DFT-PBEsol predicts that La-site Ti in rhombohedral lanthanum aluminate (1/8 substitution) has a net spin moment of the cell of 1 μB and a largest spin moment on one atom of 0.777 μB.
DFT-HSE06 gives the GaMn2Ge (110) surface [I4mm, no. 107] (film thickness 5.7 Å) a computed band gap of 0.0 eV.
DFT-PBEsol predicts that GaAl3Ag4Mg4Ba4 [R3m, no. 160] has a formation energy of -0.2 eV/atom.
DFT-r2SCAN gives a neutral vanadium monovacancy in VZr2Hf3N6 [P4mm, no. 99] (48-atom supercell, elemental reference states) (remark: not the ground state) a formation energy of 0.9 eV.
vdW-DF-C09 predicts that the (100) surface of LuB2C [Pbam] (13.3 Å film) has a work function of 3.2 eV.
PET-OMat-S (machine-learned potential) gives NiPd2Co [R3m, no. 160] a formation energy of 0.1 eV/atom.
DFT-r2SCAN gives a thin (100)-oriented layer of Ir8Fe3 (approx. thickness: 8 Å, orientation: {510} (parent cubic basis), substitution: Co for outermost Ir) (remark: doubtful) a work function of 4.9 eV.
r2SCAN0 gives Au6Rb4Cs2SbAs3 [Pm, no. 6] (remark: doubtful: it includes the strain energy of another functional's geometry) an energy of mixing from CsRb2Au3Sb2 and CsRb2Au3As2 in the R-3m structure of 1.891 meV/atom.
PET-OMat-S (machine-learned potential) predicts that BiNa2Rb [Pmmn, no. 59] has a formation energy of -0.4 eV/atom.
DFT (LDA) gives In2Cu2TeSeS2 [P1, no. 1] (remark: doubtful: it includes the strain energy of another functional's geometry) a formation energy of -0.4 eV/atom.
DFT-HSE06 predicts that the Pd6MnMg (100) surface [I4mm, no. 107] (film thickness 7.8 Å) has a computed band gap of 0.0 eV.
r2SCAN+D3(BJ)-ATM predicts that the Ag2RhMg3 (10-10) surface [P-3m1, no. 164] (film thickness 11.8 Å) has a density of states within about 0.2 eV of the Fermi level of 0.369 states/eV per atom.